Ti at the Σ7 (321) symmetric tilt boundary with a [-111] tilt axis in bcc molybdenum, substitutional solute on the Mo site, 2.69 atoms nm⁻² by LAK + Landauer transport (remark: the same calculation in r2SCAN missed its lab check on pure metals' clean boundaries; the solute hardly binds there; the solute's site lies off the boundary plane; may not be converged) → excess specific resistance relative to the clean boundary 0.108 fΩ m², resistance–area product (RA) 0.910 fΩ m², average probability of electron reflection 51.0 %, areal Landauer conductance 0.5607 ×10¹⁵ S/m²
H segregated to the Σ11 (113)[1-10] symmetric tilt GB in face-centred cubic Cu, interstitial occupancy, solute areal density of 4.72×10¹⁴ cm⁻² by PBEsol + Landauer transport (remark: the same calculation in r2SCAN missed its lab check on pure metals' clean boundaries) → excess specific resistance relative to the clean boundary 0.0884 fΩ m², resistance–area product (RA) 0.153 fΩ m², average probability of electron reflection 14.9 %, areal Landauer conductance 0.9680 ×10¹⁵ S/m²
P impurity at the hcp Ru (20-21)[1-210] symmetric tilt GB, substitutional solute on the Ru site, 4.18 atoms nm⁻² by LAK + Landauer transport (remark: the same calculation in r2SCAN missed its lab check on pure metals' clean boundaries; may not be converged) → excess specific resistance relative to the clean boundary 0.232 fΩ m², resistance–area product (RA) 0.698 fΩ m², average probability of electron reflection 51.2 %, areal Landauer conductance 0.7337 ×10¹⁵ S/m²